{"compound": "PbMgSSe", "space_group": "C2/m", "method": "HSE06", "avg. NN distance at the Pb site (4 neighbors) [angstrom]": 2.932}
{"compound": "Sr2PbO4", "space_group": "P2_1/m, monoclinic", "method": "r2SCAN", "avg. NN distance at the Pb site (4 neighbors) [angstrom]": 2.071}
{"compound": "SnGe2Pb2", "space_group": "Cm, monoclinic", "method": "r2SCAN", "avg. NN distance at the Pb site (4 neighbors) [angstrom]": 2.914}
{"compound": "Pb5Si3", "space_group": "Pm, monoclinic", "method": "r2SCAN", "avg. NN distance at the Pb site (4 neighbors) [angstrom]": 2.806}
{"compound": "MgCd2PbSSe3", "space_group": "Pm, monoclinic", "method": "HSE06", "avg. NN distance at the Pb site (4 neighbors) [angstrom]": 2.856}
{"compound": "ordered PbGeP0.5As1.5", "space_group": "C2, monoclinic", "method": "PBEsol", "avg. NN distance at the Pb site (4 neighbors) [angstrom]": 2.985}
{"compound": "MgPbHg2S4", "space_group": "Cm", "method": "PBEsol", "avg. NN distance at the Pb site (4 neighbors) [angstrom]": 2.800}
{"compound": "ordered PbZnSe1.5Te0.5", "space_group": "C2, monoclinic", "method": "PBEsol", "avg. NN distance at the Pb site (4 neighbors) [angstrom]": 2.988}